{"compound": "D03 Ta3W", "space_group": "Fm-3m", "method": "derived from Eliashberg theory (on r2SCAN's linear response, with PBEsol's spin-orbit correction)", "clean-limit depairing current density [MA/cm²]": 57}
{"compound": "tetragonal ordered Hf0.2Ti0.8N", "space_group": "I4/m", "system": "spin-orbit: if heavy", "method": "derived from Eliashberg theory (on r2SCAN's linear response, with PBEsol's spin-orbit correction)", "clean-limit depairing current density [MA/cm²]": 199}
{"compound": "hexagonal Re3BaN6", "space_group": "P-62m", "system": "spin-orbit: if heavy", "method": "derived from Eliashberg theory (on r2SCAN's linear response, with PBEsol's spin-orbit correction)", "clean-limit depairing current density [MA/cm²]": 0.00}
{"compound": "monoclinic Sc4Te4Se", "space_group": "C2/m", "method": "derived from Eliashberg theory (on r2SCAN's linear response, with PBEsol's spin-orbit correction)", "clean-limit depairing current density [MA/cm²]": 1}
{"compound": "tetragonal Ni4ScLuB4C2", "space_group": "P4/mmm", "system": "spin-orbit: if heavy", "method": "derived from Eliashberg theory (on r2SCAN's linear response, with PBEsol's spin-orbit correction)", "clean-limit depairing current density [MA/cm²]": 227}
{"compound": "orthorhombic Ga4Au4Ba3", "space_group": "Immm", "method": "derived from Eliashberg theory (on r2SCAN's linear response, with PBEsol's spin-orbit correction)", "clean-limit depairing current density [MA/cm²]": 11}
{"compound": "tetragonal InNb8Sb", "space_group": "P4/mmm", "system": "spin-orbit: if heavy", "method": "derived from Eliashberg theory (on r2SCAN's linear response, with PBEsol's spin-orbit correction)", "clean-limit depairing current density [MA/cm²]": 32}